DFT results

formula; space group; system; functional; mean Ta–neighbor distance (14 nearest neighbors) [Å]
Ru₂MoTaSi₂; Pmm2; 2 + 2 superlattice; DFT (r2SCAN); 2.817
Ta5V5Cu2; Pmma; 2 + 2 superlattice; DFT (r2SCAN); 2.937